Computed values

Formula & Space group & System & Functional & E_f [eV] \\
\hline
Pb3Se2Te & P-3m1 & neutral V_Te defect, 24-atom supercell, referenced to the pure elements & SCAN & 2.19 \\